First-principles data

tetragonal Cr3WCu4Al4 [I4mm, #107] | MACE-MPA-0 (machine-learned potential) | S-wave velocity of the polycrystalline material: 3.167 km/s | elastic Debye temperature θD: 447.3 K
monoclinic Li4AgAu3Se4 [C2/m, #12] | HSE06 (remark: doubtful: it relaxed to a cell whose proportions differ from the given one's by over 8%) | S-wave velocity of the polycrystalline material: 1.174 km/s | elastic Debye temperature θD: 140.2 K
Ba2SrCaBi2Br2 [R3m] | PBEsol | S-wave velocity of the polycrystalline material: 1.495 km/s | elastic Debye temperature θD: 146.4 K
rhombohedral RuAgBi2O6 [R3, #146] | PBEsol | S-wave velocity of the polycrystalline material: 1.578 km/s | elastic Debye temperature θD: 220.8 K